According to mBEEF, orthorhombic HfInSn in #63 (remark: doubtful: it includes the strain energy of another functional's geometry) has an energy of formation of -0.26 eV per atom.

According to optB86b-vdW, trigonal Mg2CdZn3Te6 in #156 has an energy of formation of -0.54 eV per atom.

According to PBEsol, cubic CoNi3In4 in #229 has an energy of formation of -0.07 eV per atom.

At the SCAN+rVV10 level, monoclinic RhClBr2 in #12 shows an energy of formation of -0.83 eV per atom.

At the PBEsol level, Cs2RbWO3F3 in R3 shows an energy of formation of -2.59 eV per atom.

According to HSE06, hexagonal Ni3GaSi2 in #191 (remark: doubtful: it includes the strain energy of another functional's geometry) has an energy of formation of -0.49 eV per atom.

At the r2SCAN level, hexagonal TiBiTe2 in #187 shows an energy of formation of -0.49 eV per atom.

At the HSE06 level, Hf2Ta3VC6 in P-3m1 (remark: doubtful: it includes the strain energy of another functional's geometry) shows an energy of formation of -0.82 eV per atom.

According to rSCAN, La2YO3 in P-3m1 has an energy of formation of -3.15 eV per atom.

According to MACE-MPA-0 (machine-learned potential), orthorhombic Sr2AgZn in #38 has an energy of formation of -0.27 eV per atom.

According to SCAN+rVV10, trigonal LiAlS2 in #164 has an energy of formation of -1.49 eV per atom.

At the RPA@r²SCAN level, tetragonal In3TiRh4 in #123 shows an energy of formation of -0.62 eV per atom.

According to HSE06, orthorhombic Zn2Al in #65 has an energy of formation of 0.04 eV per atom.

According to PET-OMAD-S (machine-learned potential), rhombohedral In4NSb3 in #160 has an energy of formation of 0.20 eV per atom.

At the HSE06 level, tetragonal LaMo2Sn2C in #123 shows an energy of formation of -0.21 eV per atom.

At the r²SCAN+D3(BJ) level, Zn2P2Se5S in P1 shows an energy of formation of -0.41 eV per atom.

According to r2SCAN, orthorhombic La2SSe2 in #71 has an energy of formation of -2.32 eV per atom.

According to rev-vdW-DF2, trigonal PtPdTe3S in #156 has an energy of formation of -0.29 eV per atom.

According to HSE06, hexagonal HfAuAl in #194 has an energy of formation of -0.57 eV per atom.

At the PBEsol level, orthorhombic Rh2CdSn3 in #69 shows an energy of formation of -0.21 eV per atom.

According to r2SCAN, orthorhombic Tl3In2P3S3 in #25 has an energy of formation of -0.19 eV per atom.

According to PET-MAD-S 1.6 (machine-learned potential), orthorhombic Zn2CdSe2Te in #36 has an energy of formation of -0.74 eV per atom.

At the r²SCAN+rVV10+SOC level, rhombohedral SrBi2S4 in #166 shows an energy of formation of -0.96 eV per atom.

According to LAK, orthorhombic Ru2ZnAl3 in #65 (remark: doubtful: it includes the strain energy of another functional's geometry) has an energy of formation of -0.60 eV per atom.

According to LDA, cubic TiRuAl2 in #216 has an energy of formation of -0.56 eV per atom.

At the PET-OMat-S (machine-learned potential) level, rhombohedral Mg2Hg2ZnSe5 in #160 shows an energy of formation of -0.70 eV per atom.

According to PBEsol, tetragonal LaVO4 in #88 (initial space group C2/c) has an energy of formation of -3.10 eV per atom.

According to HSE06, orthorhombic TiWN in #74 has an energy of formation of -0.78 eV per atom.

According to PET-MAD-S 1.6 (machine-learned potential), monoclinic CaTlSbI4Br2 in #5 has an energy of formation of -1.21 eV per atom.

According to SG4, orthorhombic TaAu5 in #65 has an energy of formation of 0.04 eV per atom.

According to r²SCAN+rVV10, tetragonal Zr2RhNiCu2Al2 in #115 has an energy of formation of -0.58 eV per atom.

At the HSE06 level, cubic Cs2HfBr6 shows an energy of formation of -1.91 eV per atom. When it is measured, the formation enthalpy is -1793 kJ/mol, or -2.065 eV/atom (298 K).